{"compound": "GaAlSb2", "space_group": "P-4m2", "system": "point defect As(Sb), ordered alloy, under the most favorable growth conditions for the defect, Δμ_As = -1.15 eV and Δμ_Sb = -0.41 eV relative to the elemental phases", "method": "r2SCAN+rVV10 with HSE06 band edges", "remark": "not checked against measurements", "formation energy with Fermi level at valence band top (charge 0) [eV]": 0.33, "formation energy with Fermi level in mid gap [eV]": 0.33}
{"compound": "Ga-Zn-O in the amorphous phase (Ga:Zn at. ratio 5:1)", "system": "Ga atom (bonded to 5 O at 1.87 to 2.04 Å), non-defective cell, melt-quench realization 3", "method": "HSE06 on r2SCAN geometries", "remark": "such values missed their lab check; a learned potential made the glass", "quadrupole coupling C_Q of ⁷¹Ga [MHz]": 6.4}
{"compound": "the aqueous oxidation of the Si-C bond of Si(OH)F2-CH2SiH3 (a cluster model of SiC or SiCO) by H2O2", "system": "3 further explicit waters, etchant at 1 mol/L, multistep oxidation", "method": "r2SCAN-D4/SMD//B3LYP-D4", "remark": "this method missed its lab check", "Gibbs energy barrier at 25 °C (largest rise from the reactants or any minimum reached first) [kJ/mol]": 80.2, "log10 of the Eyring rate per bond in s⁻¹ (25 °C, 1 mol/L of etchant)": -1.3}
{"compound": "zirconium nitride", "space_group": "Fm-3m", "system": "pure shear stress on the (001) plane in the [100] direction", "method": "r²SCAN", "strain normal to the plane (at 21% shear strain) [%]": 1.7, "strain normal to the plane (at 24.5% shear strain) [%]": 2.8, "strain normal to the plane (at 28% shear strain) [%]": 4.4, "strain normal to the plane (at 30.4% shear strain) [%]": 5.9, "strain normal to the plane (at 31.5% shear strain) [%]": 6.8, "strain normal to the plane (at 33.2% shear strain) [%]": 8.4}
{"compound": "Zr on Ti's site in amorphous Ti42Si8N50", "system": "mean over sites", "method": "r²SCAN", "remark": "not checked against measurements; a learned potential made the glass; sites were chosen for an easy hop of the host's atom", "binding energy to a neighbouring Ti vacancy (positive if they attract) [eV]": 0.01, "barrier to hop into a neighbouring Ti vacancy [eV]": 0.80}
{"compound": "In-Ga-O in the amorphous phase (In:Ga at. ratio 2:1)", "system": "O atom (neighbours Ga at 2.03 Å (which has 5 O), Ga at 2.04 Å (5 O), In at 2.18 Å (5 O), In at 2.37 Å (6 O); 2.42 Å from the defect) at interstitial H (charge -1; as H on metal; nearest metals Ga at 1.7 Å, In at 2.2 Å, In at 2.8 Å, Ga at 2.9 Å and Ga at 3.1 Å)", "method": "r²SCAN", "remark": "such values missed their lab check; a learned potential made the glass; the structure isn't a minimum in HSE06; usually not the lowest form at this charge", "quadrupole coupling C_Q of ¹⁷O [MHz]": -2.49, "field-gradient asymmetry η": 0.56}
{"compound": "loss of one Br atom from adsorbed SiBr3CH3 to the surface, forming SiBr2CH3* and Br*, on Si-terminated Mo5Si3(110)", "method": "r2SCAN+rVV10//rev-vdW-DF2", "remark": "not checked against measurements; an adsorbed state has a lower form, perhaps behind a barrier", "reaction energy (each species adsorbed separately) [eV]": -1.62}
{"compound": "zinc blende AlN with C on 2.08% of the anion sites and O on 2.08% of the anion sites", "system": "stress-free, Al48CN46O cell", "method": "r²SCAN", "remark": "not checked against measurements", "energy relative to the wurtzite phase [meV per formula unit]": 50.4}
{"compound": "bare Al(111)", "system": "ordered monolayer of the phosphonic acid C6H6F9O3P (R-PO(OH)2 → RPO3H* + ½ H2, R = 1H,1H,2H,2H-perfluorohexyl), 3.63 molecules per nm², 1 per cell", "method": "rev-vdW-DF2", "number of gauche bonds in the tails [per cell]": 0, "mean number of bonds to the surface [per molecule]": 2, "mean bond length from the molecule's O to the surface's Al [Å]": 1.93}
{"compound": "transition state of the gas-phase addition W((CH3)3CN)2(N(CH3)2)2 + N2H4 → W((CH3)3CNH)((CH3)3CN)(N(CH3)2)2(NH2NH)", "system": "singlet reaction channel", "method": "ωB97X-D3(BJ)", "magnitude of the imaginary frequency [cm-1]": 1509, "total Hirshfeld charge on the first reactant's atoms [e]": 0.11}
{"compound": "hydrogen interstitial defect in amorphous In-Ga-Zn oxide of metal composition In:Ga:Zn = 1:2:1", "system": "model 1 (171 atoms/cell)", "method": "HISS + transition-state theory with r2SCAN prefactors", "remark": "a learned potential made the glass; the activation energy is too high, to judge by measurements", "log10 of the diffusivity's Arrhenius prefactor in cm²/s (charge +1, 100 to 400 °C)": -1.6}
{"compound": "2H-aluminum nitride", "system": "Zr(Al)-Sc(Al) complex, charge 0, spin 1/2, about C1 symmetry, nucleus: Zr with 4 N at 2.04 to 2.12 Å, part of the defect and with the most spin", "method": "HSE06", "remark": "hardly checked against measurements for such a metal; the orbital term is left out, and may be large; the isotropic part lacks core polarization", "axial ⁹¹Zr hyperfine coupling b (A∥ = a + 2b) [MHz]": -26.4}